[r2SCAN+U] LiVO₂(SO₄) in Pna2₁: capacity for Li of the first step of oxidation = 144 mAh/g, capacity for Li of the first step of reduction = 48 mAh/g